crystal  case  theory  remark  ¹⁷O quadrupole coupling constant (C_Q) [MHz]
amorphous In-Zn mixed oxide with a molar In-to-Zn ratio of 5:1  O atom (bonded to 2 In and 2 Zn; 2.95 Å from the defect) at an O vacancy (charge +2; the missing O was bonded to 2 In and 1 Zn; nearest metals Zn at 2.3 Å, In at 2.3 Å, In at 2.5 Å, Zn at 3.0 Å and Zn at 3.1 Å)  LAK on r2SCAN geometries  such values missed their lab check; a learned potential made the glass  1.51